Within PBE0@PBE, ordered Mg0.875Zn0.125O (space group P2/m, no. 10) (under 3 GPa pressure) is found to have a calculated band gap of 6.4 eV.
Within PBE+D3(BJ), AlGa2As3 (space group Imm2, no. 44) (-1.6% biaxial strain parallel to (001)) (remark: without LO-TO splitting) is found to have a highest zone-center phonon frequency of 373 cm-1.
Within LDA, MoPtTe4 (space group P2/m) is found to have a density of states within about 0.2 eV of the Fermi level of 0.683 states/eV per atom.
TaNaS3 (space group R3c, no. 161) was studied in PBE (remark: doubtful), where its mean electron effective mass equals 0.87 m_e.
Within PBE, Al7Fe4La3 (space group Immm, no. 71) is found to have a formation energy of -0.2 eV/atom.
Within PBEsol, Li2YTe2F (space group Cmmm) is found to have a hole mass (harmonic mean over directions) of 0.452 m_e.
ordered ZnS0.5Te0.5 (space group P6_3mc, no. 186) was studied in PBEsol, where its lowest optical phonon at the zone centre (negative if imaginary) equals 34.00 cm⁻¹.
Within LDA, InAl5N4As2 (space group Cm, no. 8) is found to have a formation energy of -0.8 eV/atom.